Computed values

At the r²SCAN level, La$_4$YMg$_2$ [R-3m] shows a density of states at the Fermi level of 1.11 per eV per atom. According to r²SCAN, Sr$_2$Pd$_3$As$_3$ [Immm] has an imaginary part of the interband dielectric function at 0.5 eV of 35, an imaginary part of the interband dielectric function at 0.75 eV of 28, an imaginary part of the interband dielectric function at 1 eV of 17, an imaginary part of the interband dielectric function at 1.25 eV of 15, an imaginary part of the interband dielectric function at 1.5 eV of 14 and an imaginary part of the interband dielectric function at 2 eV of 12.